{"formula": "La2AuSn8", "sg": "P4/mmm", "xc": "DFT-r2SCAN", "maximum ρλ over the transport axes [×10⁻¹⁶ Ω m²]": 17.3}